First-principles data

HSE06 with spin–orbit coupling run on Ca2Sb2S5 in P21/c finished: intrinsic Seebeck coefficient at 900 K with DOS scattering = -202 μV K⁻¹
r2SCAN with spin–orbit coupling run on anorpiment (arsenic trisulfide) finished: intrinsic Seebeck coefficient at 900 K with DOS scattering = 324 μV K⁻¹
HSE06 with spin–orbit coupling run on BiTeSe3 in P21/m finished: intrinsic Seebeck coefficient at 300 K with DOS scattering = 14 μV K⁻¹, intrinsic Seebeck coefficient at 600 K with DOS scattering = 16 μV K⁻¹, intrinsic Seebeck coefficient at 900 K with DOS scattering = 14 μV K⁻¹
r2SCAN with spin–orbit coupling run on rhombohedral zinc selenide in R3m finished: intrinsic Seebeck coefficient at 900 K with DOS scattering = -1001 μV K⁻¹
HSE06 with spin–orbit coupling run on trigonal Cd2SrP2 in P-3m1 finished: intrinsic Seebeck coefficient at 900 K with DOS scattering = -781 μV K⁻¹
HSE06 with spin–orbit coupling run on cubic RhTiAs in F-43m finished: intrinsic Seebeck coefficient at 900 K with DOS scattering = 603 μV K⁻¹
HSE06 with spin–orbit coupling run on tetragonal bismuth oxyiodide in P4/nmm finished: intrinsic Seebeck coefficient at 900 K with DOS scattering = -1042 μV K⁻¹
HSE06 with spin–orbit coupling run on monoclinic Sr3Ge2N2 in P2_1/m finished: intrinsic Seebeck coefficient at 300 K with DOS scattering = -6 μV K⁻¹